First-principles data

LaMgSn (P4/nmm) was studied in r2SCAN, where its mean Bader charge on lanthanum atoms equals 1.20 e, its mean Bader charge on magnesium atoms equals 1.43 e and its mean Bader charge on tin atoms equals -2.63 e. Within r2SCAN, Hf3InMn2 (P4/mmm) is found to have a mean Bader charge on hafnium atoms of 1.10 e, a mean Bader charge on manganese atoms of -1.22 e and a mean Bader charge on indium atoms of -0.85 e. Within r2SCAN, Ga2MnS3Te (P1) is found to have a mean Bader charge on manganese atoms of 1.18 e, a mean Bader charge on gallium atoms of 1.16 e, a mean Bader charge on tellurium atoms of -0.54 e and a mean Bader charge on sulfur atoms of -0.98 e. Ca2In3 (Fdd2) was studied in r2SCAN, where its mean Bader charge on calcium atoms equals 1.35 e and its mean Bader charge on indium atoms equals -0.90 e. BaCa3Rh (Imm2) was studied in r2SCAN, where its mean Bader charge on barium atoms equals 0.77 e, its mean Bader charge on calcium atoms equals 0.76 e and its mean Bader charge on rhodium atoms equals -3.05 e. O6PtSbSr2 (C2/m) was studied in r2SCAN, where its mean Bader charge on strontium atoms equals 1.63 e, its mean Bader charge on platinum atoms equals 1.14 e, its mean Bader charge on antimony atoms equals 2.99 e and its mean Bader charge on oxygen atoms equals -1.23 e. LaSTeY (R3m) was studied in r²SCAN+rVV10, where its mean Bader charge on lanthanum atoms equals 1.47 e, its mean Bader charge on yttrium atoms equals 1.64 e, its mean Bader charge on tellurium atoms equals -1.34 e and its mean Bader charge on sulfur atoms equals -1.77 e. Within r2SCAN, Cu3S3Tl (Pm-3n) is found to have a mean Bader charge on thallium atoms of 0.68 e, a mean Bader charge on copper atoms of 0.58 e and a mean Bader charge on sulfur atoms of -0.80 e. GePdZr (Pnma) was studied in r2SCAN, where its mean Bader charge on zirconium atoms equals 1.60 e, its mean Bader charge on palladium atoms equals -0.79 e and its mean Bader charge on germanium atoms equals -0.81 e. MnNa2SSe2 (C2/m) was studied in r2SCAN, where its mean Bader charge on sodium atoms equals 0.85 e, its mean Bader charge on manganese atoms equals 1.26 e, its mean Bader charge on selenium atoms equals -0.93 e and its mean Bader charge on sulfur atoms equals -1.09 e. Within r2SCAN, BaO6PdU (P-31c) is found to have a mean Bader charge on barium atoms of 1.70 e, a mean Bader charge on palladium atoms of 1.48 e, a mean Bader charge on uranium atoms of 2.95 e and a mean Bader charge on oxygen atoms of -1.02 e. Ca3Cu9Al2 (Immm) was studied in r2SCAN, where its mean Bader charge on calcium atoms equals 1.38 e, its mean Bader charge on copper atoms equals -0.75 e and its mean Bader charge on aluminum atoms equals 1.28 e. Within r2SCAN, Ca2Ag3ZnGa4 (P-4m2) is found to have a mean Bader charge on calcium atoms of 1.42 e, a mean Bader charge on silver atoms of -0.74 e, a mean Bader charge on zinc atoms of -0.12 e and a mean Bader charge on gallium atoms of -0.13 e. In4La5Zn (P4/mmm) was studied in r2SCAN, where its mean Bader charge on lanthanum atoms equals 1.18 e, its mean Bader charge on zinc atoms equals -1.13 e and its mean Bader charge on indium atoms equals -1.19 e. Cs2Li2Se4U (C2/m) was studied in r²SCAN+rVV10, where its mean Bader charge on cesium atoms equals 0.78 e, its mean Bader charge on lithium atoms equals 0.87 e, its mean Bader charge on uranium atoms equals 1.99 e and its mean Bader charge on selenium atoms equals -1.32 e. RbMnCl3·2H2O (P-1) was studied in r²SCAN+U, where its mean Bader charge on rubidium atoms equals 0.88 e, its mean Bader charge on manganese atoms equals 1.52 e, its mean Bader charge on oxygen atoms equals -1.26 e, its mean Bader charge on hydrogen atoms equals 0.62 e and its mean Bader charge on chlorine atoms equals -0.78 e. Within r²SCAN+rVV10, CsRbSbTl (Imm2) is found to have a mean Bader charge on cesium atoms of 0.67 e, a mean Bader charge on rubidium atoms of 0.73 e, a mean Bader charge on thallium atoms of -0.25 e and a mean Bader charge on antimony atoms of -1.14 e. Li5CeTe4 (Immm) was studied in r²SCAN+rVV10, where its mean Bader charge on lithium atoms equals 0.88 e, its mean Bader charge on cerium atoms equals 1.68 e and its mean Bader charge on tellurium atoms equals -1.52 e. Within r2SCAN, N3V32 (P2/m) is found to have a mean Bader charge on vanadium atoms of 0.17 e and a mean Bader charge on nitrogen atoms of -1.78 e. Within r2SCAN, BiCsO2 (C2/c) is found to have a mean Bader charge on cesium atoms of 0.84 e, a mean Bader charge on bismuth atoms of 1.69 e and a mean Bader charge on oxygen atoms of -1.26 e. Within r2SCAN, IrNiSi (Pnma) is found to have a mean Bader charge on nickel atoms of 0.08 e, a mean Bader charge on iridium atoms of -1.40 e and a mean Bader charge on silicon atoms of 1.32 e. Within r2SCAN, Al3CaPd (P21/m) is found to have a mean Bader charge on calcium atoms of 1.32 e, a mean Bader charge on palladium atoms of -3.30 e and a mean Bader charge on aluminum atoms of 0.66 e. Within r2SCAN, CrB-type GaLu is found to have a mean Bader charge on lutetium atoms of 1.51 e and a mean Bader charge on gallium atoms of -1.51 e. InSc4Zr (Pmmm) was studied in r2SCAN, where its mean Bader charge on scandium atoms equals 0.96 e, its mean Bader charge on zirconium atoms equals -1.94 e and its mean Bader charge on indium atoms equals -1.90 e.